DFT results

Formula & Space group & Functional & Result \\
\hline
Li2CuCo(PO4)2 & P21/m & r²SCAN+U & E above hull 11 meV per atom; theoretical density 3.84 g/cc \\
LaWN$_{3}$ (lanthanum tungsten nitride) & C2/c, monoclinic & DFT (r2SCAN) & splitting of the top two valence bands 0.01 eV \\
Cs$_{2}$RbScF$_{6}$ (cesium rubidium scandium fluoride) & Fm-3m, cubic & r²SCAN+SOC & VB spin splitting 0.00 meV; linear spin-splitting coefficient for holes 0.00 eV Å; spin-splitting energy ΔE (CB) 0.00 meV; spin-splitting strength α in the conduction band 0.00 eV Å \\
Ca$_{3}$Zn$_{4}$Si$_{4}$ (calcium zinc silicide) & Immm, orthorhombic & DFT (r2SCAN) & resistivity–mean free path product along the worst axis 143 ×10⁻¹⁶ Ω m² \\